DFT results

Q: What does r²SCAN, for one domain at 0 K give for sodium hexafluoroaluminate (space group R3, rhombohedral)?
A: The magnitude of d_33 along [001] is 25.4 pC/N.

Q: What does r²SCAN, for one domain at 0 K give for MgSrSbH (space group P3m1, trigonal)?
A: The magnitude of d_33 along [001] is 39.1 pC/N.

Q: What does r²SCAN, for one domain at 0 K give for GaAsO4 (space group I-4)?
A: The magnitude of d_33 along [001] is 0.0 pC/N.

Task: estimate the r²SCAN, for one domain at 0 K result for Ca2SbO3(OH)3 (space group P63cm).
Answer: magnitude of d_33 along [001] 15.4 pC/N

Task: estimate the r²SCAN, for one domain at 0 K result for TiZnLi2O4 (space group I-4, tetragonal).
Answer: magnitude of d_33 along [001] 0.0 pC/N

Q: What does r²SCAN, for one domain at 0 K give for disodium hydrogen phosphate (space group Pmn21, orthorhombic)?
A: The magnitude of d_33 along [001] is 10.8 pC/N.

Task: estimate the PBEsol, for one domain at 0 K result for lithium tetrahydroberyllate (space group Pna21, orthorhombic).
Answer: magnitude of d_33 along [001] 31.6 pC/N

Q: What does a symmetry test for piezoelectricity give for potassium iodide (space group P63/mmc, hexagonal)?
A: The magnitude of d_33 along [001] is 0.0 pC/N, the highest piezoelectric coupling k² for thickness-longitudinal vibration is 0.0 %, the largest d_33 over all crystal orientations is 0.0 pC/N, the largest e_33 over all crystal orientations is 0.00 C/m2, the maximum effective transverse piezoelectric coefficient e31,f is 0.00 C/m2 and the maximum longitudinal piezoelectric voltage coefficient is 0 mV m/N.

Task: estimate the a symmetry test for piezoelectricity result for perovskite potassium tantalate.
Answer: magnitude of d_33 along [001] 0.0 pC/N, highest piezoelectric coupling k² for thickness-longitudinal vibration 0.0 %, largest d_33 over all crystal orientations 0.0 pC/N, largest e_33 over all crystal orientations 0.00 C/m2, maximum effective transverse piezoelectric coefficient e31,f 0.00 C/m2 and maximum longitudinal piezoelectric voltage coefficient 0 mV m/N

Q: What does PBEsol, for one domain at 0 K give for TaSm3O7 (space group Amm2, orthorhombic)?
A: The magnitude of d_33 along [001] is 18.9 pC/N.

Q: What does r²SCAN, for one domain at 0 K give for β-GaO(OH) (space group Pmn21)?
A: The magnitude of d_33 along [001] is 7.7 pC/N.

Q: What does r²SCAN, for one domain at 0 K give for Al3Ga3Ca4O12Te (space group P-43n, cubic)?
A: The magnitude of d_33 along [001] is 0.0 pC/N.